Computed values

Task: estimate the revPBE result for α-W.
Answer: density of states within about 0.4 eV of the Fermi level 0.470 states/eV per atom